Calculated properties

When the reaction Cl* + Hf(NEtMe)4 → NEtMe* + HfCl(NEtMe)3 (Hf(NEtMe)4 = tetrakis(ethylmethylamido)hafnium) on chlorinated monoclinic HfO2(-111), with 2.3 terminal Cl and 6.9 bridging Cl per nm² (1.31 nm² cell) is calculated with rev-vdW-DF2//r²SCAN+rVV10 (remark: not checked against measurements; includes the strain of a crowded layer), the reaction energy from the separated reactants to the adsorbed products is -0.68 eV, the ΔE_rxn (separated reactants → separated products) is 0.04 eV and the energy required to desorb the gaseous product is 0.72 eV.
We ran ωB97M-V//r²SCAN+rVV10 on the reaction Si-H* + Ru(PhEt)(Et-chd) → Si-Ru(Et-chd)(PhEt·H)* (Ru(PhEt)(Et-chd) = (1-ethyl-1,4-cyclohexadiene)(ethylbenzene)ruthenium) on α-cristobalite SiO2(101) surface with 4.9 Si-H groups per nm² (1.63 nm² supercell) (remark: not checked against measurements; the path runs on past a lower product) and found that its reaction energy with the products still adsorbed and the surface annealed, referenced to the separated reactants is 0.36 eV.
When the reaction [C2H6N]* + Mo(CO)6 → [C2H6N]Mo(CO)5* + CO at a full inhibitor layer of bis(dimethylamino)dimethylsilane (bound by SiMe2(NMe2)2 → SiC4H12N* + C2H6N*; 1.1 per nm²) on bare TiN(100) (1.78 nm² cell) is calculated with r²SCAN+rVV10 (remark: not checked against measurements; other bonds change too), the reaction energy from the separated reactants to the adsorbed products is -0.52 eV and the ΔE_rxn (separated reactants → separated products) is 0.66 eV.
When the reaction [C6H5O]* + Hf(NMe2)4 → NMe2* + [C6H5O]Hf(NMe2)3 (Hf(NMe2)4 = tetrakis(dimethylamido)hafnium) at a full inhibitor layer of phenol (bound by phenol → C6H5O* + H*; 1.7 per nm²), less one molecule per cell, on amorphous Si3N4 with 4.3×10¹⁴ cm⁻² NH2 and 4.3×10¹⁴ cm⁻² NH (1.16 nm² supercell) is calculated with HSE06-D3(BJ)//r²SCAN+rVV10 (remark: not checked against measurements; its edge-sharing tetrahedra may be unusually reactive; one patch of a glass that a learned potential made; the slab has a lower form), the reaction energy from the separated reactants to the adsorbed products is -1.43 eV and the ΔE_rxn (separated reactants → separated products) is -0.16 eV.
We ran r²SCAN+rVV10 on the reaction HfCp(NMe2)3 → C11H22HfN3* + H* (by C-H scission; HfCp(NMe2)3 = (cyclopentadienyl)tris(dimethylamido)hafnium) at a full inhibitor layer of butyl(dimethylamino)dimethylsilane (bound by SiMe2(nBu)(NMe2) → SiC8H20N* + ½ H2; 1.9 per nm²), less one molecule per cell, on Ru(0001) (clean surface) (1.57 nm² supercell) (remark: not checked against measurements; the inhibitors move aside, over an unknown barrier) and found that its reaction energy from the separated reactants to the adsorbed products is -2.29 eV.
When the reaction AlCl3 → AlCl2* + Cl* at a full inhibitor layer of aniline (bound by aniline → C6H6N* + ½ H2; 5.4 per nm²), less one molecule per cell, on Cu(111) (clean surface) (1.48 nm² supercell) is calculated with r²SCAN+rVV10 (remark: not checked against measurements), the reaction energy from the separated reactants to the adsorbed products is -0.57 eV.
When the reaction MoO2Cl2 → MoO2Cl* + Cl* at a full inhibitor layer of (dimethylamino)dimethyl(3,3,3-trifluoropropyl)silane (bound by SiMe2(C2H4CF3)(NMe2) → SiC7H15NF3* + ½ H2; 2.0 per nm²), less one molecule per cell, on bare Mo(110) (1.54 nm² cell) is calculated with rev-vdW-DF2//r²SCAN+rVV10 (remark: not checked against measurements), the reaction energy from the separated reactants to the adsorbed products is -4.83 eV.
When the reaction O-H* + Hf(NMe2)4 → O-Hf(NMe2)3* + HNMe2 (Hf(NMe2)4 = tetrakis(dimethylamido)hafnium) at a full inhibitor layer of pyridine (bound by pyridine → C5H4N* + H*; 2.0 per nm²) on amorphous MoO3 with 4.1 OH per nm² (a model of molybdenum's native oxide) (1.46 nm² cell) is calculated with HSE06-D3(BJ)//r²SCAN+rVV10 (remark: not checked against measurements; a structure isn't fully relaxed; its electronic state is in doubt; one patch of a glass that a learned potential made), the reaction energy from the separated reactants to the adsorbed products is -1.72 eV.
We ran optB88-vdW//r²SCAN+rVV10 on the reaction WF6 → WF5* + F* at a full inhibitor layer of acetic acid (bound by AcOH → C2H3O2* + ½ H2; 7.4 per nm²), less one molecule per cell, on W(110) (clean surface) (1.48 nm² supercell) (remark: not checked against measurements; the inhibitors move aside, over an unknown barrier) and found that its reaction energy from the separated reactants to the adsorbed products is -0.01 eV.
When the reaction Ru(chd)(CO)2* + H2 → RuH(CO)2(chd·H)* on hydroxylated monoclinic ZrO2(-111), with 4.5 bridging OH per nm², carrying the product of Ru(chd)(CO)3 → Ru(chd)(CO)2* + CO (1.33 nm² cell) is calculated with rev-vdW-DF2//r²SCAN+rVV10 (remark: not checked against measurements; other bonds change too; the path runs on past a lower product; the reference surface relaxed to a lower form), the reaction energy from the separated reactants to the adsorbed products is 0.67 eV.
We ran r²SCAN+rVV10 on the reaction [C4H9O3P]* + MoCl5 → Cl* + [C4H9O3P]MoCl4* at a full inhibitor layer of butylphosphonic acid (bound by BuPO3H2 → PC4H10O3* + H*; 2.8 per nm²), less one molecule per cell, on (0001) surface of wurtzite CoO bearing 5.7 bridging OH groups per square nanometre, representing cobalt native oxide (1.40 nm² supercell) (remark: not checked against measurements; an electron may have moved between the precursor and the surface; in the adsorbed product the ligand only bridges to the surface; the reference layer relaxed to a lower form) and found that its reaction energy from the separated reactants to the adsorbed products is -2.29 eV.
When the reaction Ge-H* + HfCp(NMe2)3 → Ge-Hf(C5H5)(NMe2)2* + HNMe2 (HfCp(NMe2)3 = (cyclopentadienyl)tris(dimethylamido)hafnium) on H-terminated Si0.5Ge0.5(100)-(2×1) (one H per dimer atom) (1.22 nm² supercell) is calculated with HSE06-D3(BJ)//r²SCAN+rVV10 (remark: not checked against measurements; one random arrangement of the alloy), the reaction energy from the separated reactants to the adsorbed products is -1.21 eV, the ΔE_rxn (separated reactants → separated products) is -0.80 eV and the energy required to desorb the gaseous product is 0.41 eV.